[PBEsol ΔSCF on r²SCAN+rVV10 geometries] β-Si3N4(0001) with 6.0 NH2 and 6.0 NH per nm², O atom (in a molecule with no bond to the surface; bonded to C and Si; one of 3 alike) of intact adsorbed Si(nPr)(OMe)3, coverage 0.67 per nm² (remark: its lab check passed, but had no case like this): O 1s BE (vs. E_vac of the adsorbate-free surface, one-point calibration to experiment) = 537.44 eV
[LAK ΔSCF on r²SCAN geometries] amorphous Ga2O3 (a-Ga2O3), O atom (neighbours Ga at 1.91 Å (which has 4 O), Ga at 1.93 Å (5 O), Ga at 2.24 Å (5 O), Ga at 2.27 Å (5 O); 1.55 Å from the defect) at an O vacancy (charge +2; the missing O was bonded to 3 Ga; nearest metals Ga at 1.7 Å, Ga at 2.0 Å, Ga at 2.8 Å, Ga at 3.3 Å and Ga at 3.3 Å) (remark: not checked against measurements; a learned potential made the glass; includes a lasting rearrangement of the glass; without the cell's charged background, about 0.2 eV higher per unit of positive charge): O 1s core-level shift (CLS) from the mean O binding energy in the pristine film = 0.11 eV
[harmonic transition-state theory on r²SCAN+rVV10//rev-vdW-DF2] SiCl2* dissociation into SiCl* and Cl* on Si-terminated Mo3Si(110) with 8.9 preadsorbed C atoms per nm², surface cell area 1.35 nm² (remark: the same calculation in rev-vdW-DF2 missed its lab check on clean surfaces' barriers; the surface itself rearranges; the layer rearranges into a higher form than its reference, and a lower one may exist; the saddle has no imaginary mode on a rigid slab; may include a further rebuilding of the surface): log10 of the reverse rate coefficient in s⁻¹ per surface site at 300 °C, for unit coverages of the reacting species = 5.7
[DD-PBE0 on HSE06 geometries] α-Al2O3 (R-3c, rhombohedral), palladium dopant on an aluminum site, charge -2, spin 1/2, about C1 symmetry, nucleus: Pd with 6 O at 2.07 to 2.43 Å, part of the defect and with the most spin (remark: transition-metal guests' couplings missed their lab check; the orbital term is left out, and may be large): A_iso(¹⁰⁵Pd) = 117 MHz, dipolar ¹⁰⁵Pd hyperfine coupling constant T (A∥ = A_iso + 2T) = -44.9 MHz
[HSE06 on r²SCAN geometries] amorphous ternary oxide containing indium and zinc in a mole ratio of 1 to 3, Zn atom (bonded to 5 O at 1.94 to 2.44 Å), defect-free quenched configuration #7 (remark: such values missed their lab check; a learned potential made the glass): zinc-67 quadrupolar coupling C_Q = 24.1 MHz
[HSE06] tetragonal rutile O2Sn, zinc dopant on a tin site, charge +2, spin 2, about C2v symmetry, nucleus: Sn with 6 O at 2.06 to 2.10 Å, 4.24 Å from the atom with the most spin, mean of 4 alike (remark: a lower, rearranged state exists; the isotropic part lacks core polarization): principal ¹¹⁹Sn hyperfine coupling constant of smallest magnitude = 5.22 MHz, intermediate-magnitude principal value of the ¹¹⁹Sn hyperfine tensor = 6.11 MHz, largest-magnitude principal value of the ¹¹⁹Sn hyperfine tensor = 6.15 MHz
[HSE06] magnesium oxide (MgO), boron dopant on a magnesium site complexed with a fluorine dopant on an oxygen site, charge +1, spin 1/2, about Cs symmetry, nucleus: O with 1 B at 1.51 Å and 5 Mg at 2.09 to 2.46 Å, 1.51 Å from the atom with the most spin: a_iso(¹⁷O) = -47.7 MHz, uniaxial hyperfine constant b of the oxygen-17 nucleus (A∥ = a + 2b) = -5.36 MHz, nuclear quadrupole coupling constant of ¹⁷O = -4.34 MHz, η_EFG = 0.09, ∫(ρ↑ − ρ↓) dV over the atom's Voronoi cell = 0.036 electrons, atomic s spin population ρ_s (PAW sphere) = 0.005 electrons
[HSE06] rutile (O2Ti), silver dopant on a titanium site, charge -2, spin 1/2, about C2h symmetry, nucleus: Ti with 6 O at 1.81 to 2.03 Å, 2.95 Å from the atom with the most spin, mean of 2 alike (remark: not checked against measurements): ⁴⁷Ti quadrupolar coupling constant = 29.8 MHz, η_EFG = 0.75